Within r²SCAN+rVV10, Au on Bi's site in rhombohedral Bi2Se3 [R-3m] is found to have a Q_Bader(Au), q = +2 of 0.19 e, a Q_Bader(Au), q = 0 of 0.21 e and a Q_Bader(Au), q = -2 of 0.01 e.

Within optB88-vdW//rev-vdW-DF2, the reaction Rh(C2H4)2(acac)* → Rh(CH3C(O)CHC(CH2)O)(C2H4)2* + H* on Rh(111) precovered with 10.2 Si per nm² (1.57 nm² cell, acac: acetylacetonate) (remark: the same calculation in rev-vdW-DF2 missed its lab check on clean surfaces' barriers; the surface itself rearranges; the clean surface's value is doubtful; it binds differently on the clean surface) is found to have a transition-state energy relative to that on the clean surface, both referenced to the gas phase of -0.71 eV.

an N vacancy near the interface of Si₃N₄ deposited on the polar faces of Al₀.₂₅Ga₀.₇₅N (1.4 Å inside Al₀.₂₅Ga₀.₇₅N from interface 1, where its (0001) metal face meets Si₃N₄) was studied in DFT (r2SCAN) (remark: one site in one model; a metastable level in HSE06; the same calculation in HSE06 missed its lab check), where its +3/+2 trap level above the Al₀.₂₅Ga₀.₇₅N valence band edge equals 0.14 eV and its +2/+1 trap level above the Al₀.₂₅Ga₀.₇₅N valence band edge equals 0.04 eV.

Within DD-PBE0 on r²SCAN geometries, an Ir atom dissolved interstitially in amorphous CaMgSi₂O₆ (net charge +2, Fermi energy at midgap, cell average over ground-state sites) (remark: not checked against measurements; a learned potential made the glass) is found to have a solution energy relative to an isolated Ir atom of -3.21 eV.